Relaxed structures from a DFT study of CH2 adsorbed on Rh(111) precovered with 9.9 CO per nm²

They can include metastable forms and reference structures, such as a clean host or a free molecule. Learned potentials proposed many of the starting structures, and made any amorphous part.

A slab (C11H2O10Rh64), relaxed in rev-vdW-DF2 with the first 32 atoms held:
87
Lattice="10.7803 0 0 -5.3901 9.336 0 0 0 22.5" pbc="T T F"
Rh 0 1.556 6
Rh 2.695 1.556 6
Rh 5.39 1.556 6
Rh 8.085 1.556 6
Rh -1.347 3.89 6
Rh 1.347 3.89 6
Rh 4.043 3.89 6
Rh 6.738 3.89 6
Rh -2.695 6.224 6
Rh 0 6.224 6
Rh 2.695 6.224 6
Rh 5.39 6.224 6
Rh -4.043 8.558 6
Rh -1.348 8.558 6
Rh 1.348 8.558 6
Rh 4.043 8.558 6
Rh 1.347 0.778 8.2
Rh 4.043 0.778 8.2
Rh 6.738 0.778 8.2
Rh 9.433 0.778 8.2
Rh 0 3.112 8.2
Rh 2.695 3.112 8.2
Rh 5.39 3.112 8.2
Rh 8.085 3.112 8.2
Rh -1.347 5.446 8.2
Rh 1.347 5.446 8.2
Rh 4.043 5.446 8.2
Rh 6.738 5.446 8.2
Rh -2.695 7.78 8.2
Rh 0 7.78 8.2
Rh 2.695 7.78 8.2
Rh 5.39 7.78 8.2
Rh -0.005 0.013 10.365
Rh 2.688 0.008 10.373
Rh 5.387 0.002 10.361
Rh 8.089 0.002 10.382
Rh 1.347 2.334 10.382
Rh 4.032 2.336 10.373
Rh 6.742 2.331 10.379
Rh 9.422 2.333 10.384
Rh -0.004 4.677 10.384
Rh 2.682 4.666 10.365
Rh 5.386 4.671 10.359
Rh 8.082 4.67 10.363
Rh -1.343 7 10.379
Rh 1.348 6.997 10.382
Rh 4.043 7.002 10.364
Rh 6.733 7.004 10.359
Rh 5.385 6.227 12.485
Rh -0.009 1.561 12.638
Rh 2.685 1.562 12.645
Rh 5.379 1.577 12.633
Rh -1.349 3.89 12.636
Rh 1.339 3.895 12.638
Rh -1.371 8.556 12.633
Rh 1.318 8.575 12.556
Rh 8.075 1.536 12.669
Rh 4.05 3.905 12.664
Rh 6.72 3.904 12.651
Rh -2.716 6.232 12.651
Rh 0.012 6.242 12.669
Rh 2.717 6.253 12.701
Rh -4.052 8.544 12.664
Rh 4.028 8.525 12.701
C 5.374 0.009 14.014
C -0.032 3.13 14.097
C 5.388 3.218 14.113
C 2.723 4.656 14.086
C 8.036 4.696 14.078
C -2.788 7.728 14.113
C -5.366 9.318 14.086
C 3.407 7.368 14.254
C 8.079 1.485 14.521
C 2.703 1.551 14.503
C 0.058 6.264 14.521
H 4.208 6.906 14.856
H 2.645 7.809 14.919
O 0.075 9.292 15.193
O 0.03 0.014 15.267
O -0.026 3.127 15.273
O 5.395 3.171 15.288
O 2.697 4.635 15.266
O 8.066 4.678 15.255
O -2.745 7.746 15.288
O 2.719 1.542 15.649
O 8.091 1.453 15.668
O 0.091 6.27 15.668

A slab (C11H2O10Rh64), relaxed in rev-vdW-DF2 with the first 32 atoms held:
87
Lattice="10.7803 0 0 -5.3901 9.336 0 0 0 22.5" pbc="T T F"
Rh 0 1.556 6
Rh 2.695 1.556 6
Rh 5.39 1.556 6
Rh 8.085 1.556 6
Rh -1.347 3.89 6
Rh 1.347 3.89 6
Rh 4.043 3.89 6
Rh 6.738 3.89 6
Rh -2.695 6.224 6
Rh 0 6.224 6
Rh 2.695 6.224 6
Rh 5.39 6.224 6
Rh -4.043 8.558 6
Rh -1.348 8.558 6
Rh 1.348 8.558 6
Rh 4.043 8.558 6
Rh 1.347 0.778 8.2
Rh 4.043 0.778 8.2
Rh 6.738 0.778 8.2
Rh 9.433 0.778 8.2
Rh 0 3.112 8.2
Rh 2.695 3.112 8.2
Rh 5.39 3.112 8.2
Rh 8.085 3.112 8.2
Rh -1.347 5.446 8.2
Rh 1.347 5.446 8.2
Rh 4.043 5.446 8.2
Rh 6.738 5.446 8.2
Rh -2.695 7.78 8.2
Rh 0 7.78 8.2
Rh 2.695 7.78 8.2
Rh 5.39 7.78 8.2
Rh -0.005 0.013 10.365
Rh 2.688 0.009 10.373
Rh 5.386 0.002 10.361
Rh 8.089 0.002 10.382
Rh 1.347 2.334 10.382
Rh 4.031 2.336 10.373
Rh 6.742 2.331 10.379
Rh 9.422 2.333 10.384
Rh -0.005 4.678 10.384
Rh 2.681 4.666 10.365
Rh 5.386 4.671 10.359
Rh 8.081 4.67 10.363
Rh -1.343 7 10.379
Rh 1.348 6.997 10.382
Rh 4.043 7.002 10.365
Rh 6.733 7.004 10.359
Rh 5.385 6.227 12.486
Rh -0.01 1.561 12.638
Rh 2.684 1.562 12.646
Rh 5.378 1.579 12.633
Rh -1.349 3.891 12.636
Rh 1.338 3.896 12.638
Rh -1.373 8.557 12.633
Rh 1.316 8.576 12.555
Rh 8.075 1.537 12.67
Rh 4.049 3.906 12.663
Rh 6.72 3.905 12.651
Rh -2.717 6.232 12.651
Rh 0.012 6.243 12.67
Rh 2.716 6.254 12.701
Rh -4.053 8.545 12.663
Rh 4.027 8.525 12.701
C 5.37 0.012 14.013
C -0.032 3.131 14.096
C 5.387 3.216 14.112
C 2.724 4.659 14.087
C 8.035 4.697 14.077
C -2.787 7.73 14.112
C -5.368 9.315 14.087
C 3.39 7.379 14.255
C 8.077 1.486 14.522
C 2.7 1.553 14.504
C 0.057 6.267 14.522
H 4.185 6.919 14.867
H 2.622 7.823 14.911
O 0.071 9.295 15.192
O 0.029 0.013 15.267
O -0.028 3.128 15.272
O 5.394 3.171 15.287
O 2.698 4.636 15.267
O 8.065 4.68 15.255
O -2.744 7.748 15.287
O 2.715 1.544 15.649
O 8.086 1.453 15.668
O 0.092 6.276 15.668

A slab (C11H2O10Rh64), relaxed in rev-vdW-DF2 with the first 32 atoms held:
87
Lattice="10.7803 0 0 -5.3901 9.336 0 0 0 22.5" pbc="T T F"
Rh 0 1.556 6
Rh 2.695 1.556 6
Rh 5.39 1.556 6
Rh 8.085 1.556 6
Rh -1.347 3.89 6
Rh 1.347 3.89 6
Rh 4.043 3.89 6
Rh 6.738 3.89 6
Rh -2.695 6.224 6
Rh 0 6.224 6
Rh 2.695 6.224 6
Rh 5.39 6.224 6
Rh -4.043 8.558 6
Rh -1.348 8.558 6
Rh 1.348 8.558 6
Rh 4.043 8.558 6
Rh 1.347 0.778 8.2
Rh 4.043 0.778 8.2
Rh 6.738 0.778 8.2
Rh 9.433 0.778 8.2
Rh 0 3.112 8.2
Rh 2.695 3.112 8.2
Rh 5.39 3.112 8.2
Rh 8.085 3.112 8.2
Rh -1.347 5.446 8.2
Rh 1.347 5.446 8.2
Rh 4.043 5.446 8.2
Rh 6.738 5.446 8.2
Rh -2.695 7.78 8.2
Rh 0 7.78 8.2
Rh 2.695 7.78 8.2
Rh 5.39 7.78 8.2
Rh 5.389 0.011 10.338
Rh 8.079 0.005 10.378
Rh 10.77 0.003 10.36
Rh 1.351 2.334 10.376
Rh 4.032 2.339 10.384
Rh 6.738 2.331 10.378
Rh 9.424 2.334 10.37
Rh -0.001 4.672 10.378
Rh 2.687 4.673 10.364
Rh 5.38 4.671 10.382
Rh 8.073 4.673 10.355
Rh -1.351 7.004 10.379
Rh 1.344 6.998 10.382
Rh 4.041 6.997 10.381
Rh 6.724 6.998 10.37
Rh -2.697 9.335 10.379
Rh -1.358 8.556 12.548
Rh -0.002 1.567 12.635
Rh -1.343 3.885 12.637
Rh 1.344 3.887 12.639
Rh 4.041 3.888 12.647
Rh 6.723 3.879 12.643
Rh -2.703 6.225 12.58
Rh 2.694 6.23 12.647
Rh 4.03 8.549 12.643
Rh -4.045 8.554 12.576
Rh 2.689 1.526 12.678
Rh 5.384 1.559 12.662
Rh 8.086 1.557 12.653
Rh -0.031 6.237 12.673
Rh 5.415 6.237 12.67
Rh 1.341 8.555 12.663
C 0.008 -0.001 14.024
C 5.461 0.045 14.015
C -2.695 4.682 14.026
C 0.012 3.132 14.089
C 5.377 3.12 14.103
C 2.69 4.672 14.078
C 2.691 7.785 14.101
H -0.924 8.812 14.325
C 2.706 1.471 14.525
C 8.112 1.581 14.503
C -0.074 6.291 14.52
C 5.467 6.278 14.522
H 5.852 0.269 15.023
O -2.689 4.772 15.205
O -5.296 9.295 15.203
O 0.006 3.128 15.267
O 5.382 3.116 15.283
O 2.688 4.67 15.257
O 2.686 7.793 15.28
O 2.744 1.429 15.672
O 8.112 1.583 15.651
O -0.09 6.345 15.667
O 5.487 6.291 15.668

A slab (C11H2O10Rh64), relaxed in rev-vdW-DF2 with the first 32 atoms held:
87
Lattice="10.7803 0 0 -5.3901 9.336 0 0 0 22.5" pbc="T T F"
Rh 0 1.556 6
Rh 2.695 1.556 6
Rh 5.39 1.556 6
Rh 8.085 1.556 6
Rh -1.347 3.89 6
Rh 1.347 3.89 6
Rh 4.043 3.89 6
Rh 6.738 3.89 6
Rh -2.695 6.224 6
Rh 0 6.224 6
Rh 2.695 6.224 6
Rh 5.39 6.224 6
Rh -4.043 8.558 6
Rh -1.348 8.558 6
Rh 1.348 8.558 6
Rh 4.043 8.558 6
Rh 1.347 0.778 8.2
Rh 4.043 0.778 8.2
Rh 6.738 0.778 8.2
Rh 9.433 0.778 8.2
Rh 0 3.112 8.2
Rh 2.695 3.112 8.2
Rh 5.39 3.112 8.2
Rh 8.085 3.112 8.2
Rh -1.347 5.446 8.2
Rh 1.347 5.446 8.2
Rh 4.043 5.446 8.2
Rh 6.738 5.446 8.2
Rh -2.695 7.78 8.2
Rh 0 7.78 8.2
Rh 2.695 7.78 8.2
Rh 5.39 7.78 8.2
Rh 5.381 0.006 10.37
Rh 8.08 0.006 10.373
Rh 10.766 0.006 10.362
Rh 1.349 2.333 10.356
Rh 4.042 2.337 10.363
Rh 6.74 2.341 10.38
Rh 9.416 2.337 10.383
Rh -0.012 4.682 10.383
Rh 2.683 4.677 10.362
Rh 5.387 4.673 10.378
Rh 8.074 4.675 10.369
Rh -1.353 6.997 10.379
Rh 1.341 7.003 10.374
Rh 4.048 6.999 10.378
Rh 6.732 7.003 10.378
Rh -2.697 9.335 10.363
Rh 2.678 1.566 12.484
Rh 0.006 1.57 12.646
Rh -1.351 3.892 12.632
Rh 1.341 3.878 12.647
Rh 6.718 3.88 12.632
Rh -2.696 6.248 12.632
Rh 2.69 6.229 12.641
Rh 5.387 6.226 12.645
Rh 1.37 8.546 12.561
Rh 4.037 8.562 12.64
Rh 5.344 1.547 12.708
Rh 8.054 1.542 12.668
Rh 4.026 3.881 12.666
Rh -0.004 6.258 12.666
Rh -4.044 8.579 12.667
Rh -1.362 8.603 12.709
C 0.054 0.05 14.086
C 0.021 3.1 14.103
C 5.341 3.152 14.112
C 2.676 4.596 14.086
C -2.687 4.662 14.055
C -2.751 7.802 14.113
C 2.697 7.778 14.056
C 4.626 0.442 14.251
C 7.984 1.53 14.52
C 5.355 6.243 14.503
C -0.027 6.325 14.518
H 5.389 0.002 14.916
H 3.826 0.905 14.857
O -2.695 4.668 15.234
O 2.599 7.837 15.231
O 0.011 0.044 15.264
O -0.002 3.113 15.278
O 5.362 3.167 15.29
O 2.662 4.637 15.263
O -2.756 7.778 15.292
O 5.336 6.255 15.648
O 7.948 1.527 15.666
O -0.042 6.359 15.664

A slab (C11H2O10Rh64), relaxed in rev-vdW-DF2 with the first 32 atoms held:
87
Lattice="10.7803 0 0 -5.3901 9.336 0 0 0 22.5" pbc="T T F"
Rh 0 1.556 6
Rh 2.695 1.556 6
Rh 5.39 1.556 6
Rh 8.085 1.556 6
Rh -1.347 3.89 6
Rh 1.347 3.89 6
Rh 4.043 3.89 6
Rh 6.738 3.89 6
Rh -2.695 6.224 6
Rh 0 6.224 6
Rh 2.695 6.224 6
Rh 5.39 6.224 6
Rh -4.043 8.558 6
Rh -1.348 8.558 6
Rh 1.348 8.558 6
Rh 4.043 8.558 6
Rh 1.347 0.778 8.2
Rh 4.043 0.778 8.2
Rh 6.738 0.778 8.2
Rh 9.433 0.778 8.2
Rh 0 3.112 8.2
Rh 2.695 3.112 8.2
Rh 5.39 3.112 8.2
Rh 8.085 3.112 8.2
Rh -1.347 5.446 8.2
Rh 1.347 5.446 8.2
Rh 4.043 5.446 8.2
Rh 6.738 5.446 8.2
Rh -2.695 7.78 8.2
Rh 0 7.78 8.2
Rh 2.695 7.78 8.2
Rh 5.39 7.78 8.2
Rh 2.683 0 10.38
Rh 5.376 0.003 10.357
Rh 8.082 0.009 10.374
Rh 10.766 0.012 10.367
Rh 1.352 2.332 10.38
Rh 4.034 2.335 10.379
Rh 6.743 2.332 10.373
Rh 9.427 2.335 10.385
Rh -0.004 4.677 10.383
Rh 2.68 4.67 10.366
Rh 5.385 4.671 10.357
Rh 8.08 4.666 10.364
Rh -4.044 7.005 10.364
Rh -1.353 6.997 10.38
Rh 1.338 7 10.382
Rh 4.047 6.999 10.357
Rh 5.385 6.229 12.485
Rh 0.003 1.562 12.64
Rh 5.401 1.58 12.639
Rh -1.348 3.896 12.635
Rh 1.34 3.89 12.641
Rh 6.723 3.904 12.647
Rh 2.715 6.232 12.649
Rh 4.047 8.542 12.646
Rh -1.326 8.572 12.558
Rh 1.366 8.56 12.636
Rh 2.7 1.538 12.65
Rh 8.088 1.562 12.662
Rh 4.052 3.907 12.668
Rh -0.02 6.242 12.667
Rh -2.723 6.253 12.711
Rh -4.033 8.529 12.716
C 5.392 0.013 14.017
C 0.013 3.134 14.098
C 5.359 3.214 14.115
C 8.054 4.649 14.081
C 2.74 4.705 14.086
C 2.731 7.741 14.104
C 5.349 9.318 14.083
C -3.438 7.355 14.26
C 2.678 1.485 14.504
C 8.055 1.552 14.518
C -0.085 6.268 14.518
H 6.54 6.887 14.857
H -2.68 7.795 14.93
O -0.09 9.295 15.196
O 10.722 0.01 15.264
O 0.002 3.131 15.274
O 5.376 3.171 15.29
O 8.068 4.62 15.262
O 2.701 4.693 15.263
O 2.709 7.759 15.279
O 2.666 1.453 15.65
O 8.036 1.543 15.664
O -0.124 6.279 15.665
